Computed values

rearranged form of bare monoclinic HfO2(001), then modified (added HCl: 0.9 per nm²), recoil ejection of Cl from the surface, single trajectory, Cl bonded to 2 Hf atoms of the slab and 0.86 Å lower than the highest atom, given 6.909 eV of kinetic energy along the outward normal, 1.06 nm² supercell, T = 0 K; r²SCAN molecular dynamics (remark: the fragment may still share charge with the slab where its flight was stopped); potential energy change at 77.71 fs 4.50 eV; potential energy change at 94.21 fs 4.87 eV